First-principles data

Calculations on a free-standing (001) film of 6 cation layers cut from monoclinic (P21/c) HfO2 (2×1 cell, bare, doped with 1 Ta for Hf and 1 N for O per 53 Å² cell, dopants in the second cation layer) with one-shot HSE06 on r2SCAN+rVV10 orbitals and geometries (remark: not checked against measurements) yield an energy of solution with monoclinic TaON as reactant and monoclinic HfO2 as product of 0.440 eV per Ta.
Calculations on an unsupported (100) nanosheet comprising 6 cationic layers of orthorhombic Pca21-ZrO2 (polarization along c, 1×2 supercell of 51 Å², unpassivated, 1 Ta on Zr sites and 1 N on O sites, dopants in the first subsurface cation layer) with LDA on r2SCAN+rVV10 geometries (remark: not checked against measurements; the doped film is only metastable) yield an energy of solution with monoclinic TaON as reactant and monoclinic ZrO2 as product of 0.520 eV per Ta and a dopant-induced shift in the vacuum-level step ΔE_vac (dopant side minus far side) of -0.07 eV.